First-principles data

compound	case	functional	remark	result
single gas-phase pair of neutral Sr and Lu atoms	lowest state found, E(AB) − E(A) − E(B)	scalar-relativistic r²SCAN	not checked against measurements	interaction energy at a separation of 0.8 Å 557.3 eV; interaction energy at a separation of 0.9 Å 346.1 eV; interaction energy at a separation of 1 Å 219.7 eV; interaction energy at a separation of 1.1 Å 142.5 eV; interaction energy at a separation of 1.2 Å 93.96 eV; interaction energy at a separation of 1.3 Å 63.18 eV
antipolar Pbca phase of Hf<sub>0.5</sub>Zr<sub>0.5</sub>O<sub>2</sub> with Ga substituted on 6.25% of the cation sites and 1.56% of the O sites vacant for charge compensation	film constrained in plane to the (111) net of the polar phase, biaxially strained by 0%, own lowest-energy orientation, alloy modeled by one Hf<sub>15</sub>Zr<sub>15</sub>Ga<sub>2</sub>O<sub>63</sub> SQS	r²SCAN+rVV10	not checked against measurements	relative energy with respect to the ferroelectric Pca2_1 film -4.3 meV per formula unit